Crystal  System  Functional  Remark  Segregation energy from the sixth atomic layer to the fourth atomic layer (negative if favourable) [eV]
H-covered GaN(0001)  neutral Sb atom on N's site, H on three top atoms in four, 1.05 nm² cell  ωB97M-V//r²SCAN+rVV10  r2SCAN+rVV10 missed its lab check; includes a rearrangement of the surface  -0.53